Simulation summary

In2IrSr (space group Cmcm, #63) / r²SCAN / volume: 24 Å³ per atom
RuHf2 (space group P4/mmm, #123), (1 1 0) face, 6.8-Å-thick slab / HSE (remark: doubtful: it includes the strain energy of another functional's geometry) / surface energy: 2.1 J/m²